Simulation summary

orthorhombic Mg₂(SeO₃)F₂ in Pnma, interstitial magnesium; r2SCAN with HSE06 band edges (remark: further charges may be stable); charge-state transition level (2+/1+) referenced to the VBM: 3.49 eV; charge-state transition level (2+/1+) under the CBM: 3.31 eV; charge-state transition level (1+/0) referenced to the VBM: 3.55 eV; charge-state transition level (1+/0) under the CBM: 3.26 eV
monoclinic HfO₂ in P2₁/c, complex formed by lithium at an interstitial site and a substitutional titanium impurity at the hafnium site; r2SCAN meta-GGA; charge-state transition level (2+/1+) referenced to the VBM: -0.33 eV; charge-state transition level (1+/0) referenced to the VBM: 2.94 eV; charge-state transition level (0/1−) referenced to the VBM: 4.06 eV
half-Heusler NbRuSb in F-43m, substitutional tellurium impurity at the antimony site; DD-RSH-CAM (remark: further charges may be stable); charge-state transition level (1+/0) referenced to the VBM: 0.82 eV; charge-state transition level (1+/0) under the CBM: 0.00 eV
orthorhombic Cs₂CdSn₃Se₈ in P2₁2₁2₁, substitutional nitrogen impurity at the selenium site, 4a (0.02, 0.11, 0.74); HSE06 hybrid DFT (remark: further charges may be stable); charge-state transition level (0/1−) referenced to the VBM: 0.96 eV; charge-state transition level (0/1−) under the CBM: 1.06 eV
NiAs-type MgTe in P63/mmc, Li on Mg's site; r2SCAN+rVV10 with HSE06 band edges; charge-state transition level (0/1−) referenced to the VBM: 0.02 eV; charge-state transition level (0/1−) under the CBM: 1.49 eV
2H-MoS₂ in P6₃/mmc, substitutional yttrium impurity at the molybdenum site; r2SCAN+rVV10 with HSE06 band edges (remark: further charges may be stable); charge-state transition level (0/1−) referenced to the VBM: 0.15 eV; charge-state transition level (0/1−) under the CBM: 1.32 eV
alpha-AgSbS₂ in C2/c, sulfur-site vacancy, 8f site at (0.14, 0.15, 0.7); r2SCAN with HSE06 band edges (remark: further charges may be stable); charge-state transition level (2+/0) referenced to the VBM: 0.72 eV; charge-state transition level (2+/0) under the CBM: 1.40 eV
wurtzite ZnS in P6₃mc, substitutional lithium impurity at the zinc site; r2SCAN with HSE06 band edges (remark: further charges may be stable); charge-state transition level (0/1−) referenced to the VBM: 0.19 eV; charge-state transition level (0/1−) under the CBM: 3.24 eV [experiment: ZnS (phase not stated): defect level above the valence band = 0.15 eV (for Li, acceptor)]
orthorhombic CdSnAsP in I2₁2₁2₁, substitutional antimony impurity at the tin site; r2SCAN+rVV10 with HSE06 band edges; charge-state transition level (1+/0) referenced to the VBM: 0.74 eV; charge-state transition level (1+/0) under the CBM: 0.01 eV
monoclinic Ga₂TeS₂ in Cc, substitutional cobalt impurity at the gallium site, 4a (0, 0.07, 0); r2SCAN+rVV10 with HSE06 band edges; charge-state transition level (1+/0) referenced to the VBM: 0.12 eV; charge-state transition level (1+/0) under the CBM: 2.41 eV; charge-state transition level (0/1−) referenced to the VBM: 0.75 eV; charge-state transition level (0/1−) under the CBM: 1.78 eV; charge-state transition level (1−/2−) referenced to the VBM: 2.32 eV; charge-state transition level (1−/2−) under the CBM: 0.21 eV
KLaS2 in R-3m, N on S's site; r2SCAN+rVV10 with HSE06 band edges; charge-state transition level (2+/1+) referenced to the VBM: 0.92 eV; charge-state transition level (2+/1+) under the CBM: 2.56 eV; charge-state transition level (1+/0) referenced to the VBM: 1.12 eV; charge-state transition level (1+/0) under the CBM: 2.37 eV; charge-state transition level (0/1−) referenced to the VBM: 1.26 eV; charge-state transition level (0/1−) under the CBM: 2.22 eV
monoclinic Hg₂(AsO₄)F in C2/c, fluorine on the oxygen site, 8f site at (0.09, 0.06, 0.14); r2SCAN with HSE06 band edges; charge-state transition level (1+/0) referenced to the VBM: 2.18 eV; charge-state transition level (1+/0) under the CBM: 0.03 eV